Task: estimate the DFT-r2SCAN result for tetragonal TlRb4Br5 (space group I4).
Answer: mean clamped-ion dielectric constant 2.740, orientationally averaged refractive index in the long-wavelength limit 1.655 and refractive index difference ne − no 0.018

Task: estimate the DFT-PBEsol result for tetragonal PbMgCs2S4 (space group I-42m).
Answer: min. optical phonon freq. at Γ (imag. as negative) 47.23 cm^-1, mean clamped-ion dielectric constant 5.005 and orientationally averaged refractive index in the long-wavelength limit 2.237

Task: estimate the N12 result for trigonal Sn6STe5 (space group P-3m1).
Answer: min. optical phonon freq. at Γ (imag. as negative) -64.08 cm^-1

Q: What does r2SCAN-L give for Rh4NiIrAl6 (space group I4/mmm)?
A: The DOS near EF (about ±0.4 eV) is 0.400 states/eV per atom.

Q: What does DFT-PBEsol give for tetragonal scandium tantalate (space group I41md)?
A: The orientationally averaged refractive index in the long-wavelength limit is 2.296 and the refractive index difference ne − no is 0.085.

Task: estimate the PET-OMAD-S (machine-learned potential) result for AlGa3S6 (space group P1) (remark: without LO-TO splitting).
Answer: ω_max(Γ) 485 cm^-1

Q: What does DFT-HSE06 give for BiTeF (space group R-3m)?
A: The min. optical phonon freq. at Γ (imag. as negative) is -141.3 cm^-1.

Q: What does DFT-r2SCAN give for Ag2CuNbTe4 (space group P-42m)?
A: The calculated Eg is 1.10 eV.

Q: What does DFT-HSE06 give for hexagonal Ga3AlAg6Ca2 (space group P-6m2)?
A: The calculated Eg is 0.00 eV.

Task: estimate the DFT-PBEsol result for TiGeTe (space group P4/nmm) (on the lattice of HfGeTe).
Answer: min. optical phonon freq. at Γ (imag. as negative) 81.43 cm^-1

Q: What does PET-MAD-S 1.6 (machine-learned potential) give for rhombohedral Ca2BN2H (space group R-3m)?
A: The bulk modulus is 46 GPa.

Task: estimate the SevenNet-l3i5+D3(BJ) (machine-learned potential) result for hexagonal xenon (space group P63/mmc) (P = 4.5 GPa).
Answer: cell volume per atom 46.9 A^3/atom

Q: What does DFT-r2SCAN give for Ti2GaN (space group R-3m) (+1.5% shear strain between [1-100] and [0001])?
A: The mean nearest-neighbour distance is 2.243 angstrom, the minimum first-shell coordination distance d_min of N is 2.073 angstrom and the first-shell N bond distance (max.) is 2.082 angstrom.

Q: What does DFT-r2SCAN give for hexagonal CuNiSr2Sb2 (space group P-6m2) (biaxial ε∥ = -2.4%, (0001) plane)?
A: The a is 4.300 angstrom, the length of lattice vector c is 9.342 angstrom, the ρ_calc is 6.005 g cm⁻³, the mean nearest-neighbour distance is 2.783 angstrom, the minimum first-shell coordination distance d_min of Cu is 2.483 angstrom and the first-shell Cu bond distance (max.) is 2.483 angstrom.

Q: What does DFT-HSE06 give for cubic SnAgSc2 (space group Fm-3m) (remark: doubtful: it includes the strain energy of another functional's geometry)?
A: The ΔHf is -0.51 eV/atom.

Task: estimate the DFT (LDA) result for tetragonal SnGdO (space group P4/nmm).
Answer: DOS near EF (about ±0.2 eV) 0.230 states/eV per atom, DOS spin polarization near EF 0.61 % and highest spin magnetic moment among all atomic sites 6.851 μB

Q: What does HSEsol give for Ti3MnFe2 (space group P4/mmm) (at 8 GPa)?
A: The cell volume per atom is 12.0 A^3/atom.

Task: estimate the PET-OMat-S (machine-learned potential) result for orthorhombic Ga5As4P (space group Imm2).
Answer: GH 39.96 GPa, VRH Young's modulus 98.83 GPa, Poisson's ratio (Hill) 0.236, empirically estimated Vickers hardness 6.035 GPa, longitudinal sound velocity vl (polycrystalline) 4.880 km s⁻¹ and polycrystalline shear wave velocity 2.866 km s⁻¹

Task: estimate the DFT (LDA) result for cubic Ga2PdF6 (space group Fm-3m).
Answer: electron band mass 1.09 m0

Q: What does DFT-PBEsol give for tetragonal IrMo (space group P4/mmm) (at the lattice parameters of VIr)?
A: The DOS near EF (about ±0.2 eV) is 0.445 states/eV per atom and the ⟨vF⟩ is 8.073 10⁵ m/s.

Task: estimate the DFT-PBEsol result for PtPd2Al (space group Fmmm).
Answer: Debye temperature from elastic wave velocities 274.7 K

Q: What does DFT-r2SCAN give for tetragonal Au2ScMg (space group P4/mmm)?
A: The basal-plane resistivity scaling figure of merit (ρ0λ) is 10.61 10⁻¹⁶ Ω m², the ρλ figure of merit for c-axis transport is 8.033 10⁻¹⁶ Ω m² and the relative total energy (Fm-3m phase taken as zero) is 30.58 meV per atom.

Task: estimate the DFT-HSE06 result for rhombohedral In4NP3 (space group R3m) (biaxial ε∥ = +3%, (0001) plane).
Answer: elastic strain energy 18.53 meV per atom and ⟨σ∥⟩ (tension positive) 4.147 GPa

Q: What does r2SCAN+D3(BJ) give for trigonal Pt2S3Te (space group P3m1) (remark: without LO-TO splitting)?
A: The ω_max(Γ) is 332 cm^-1.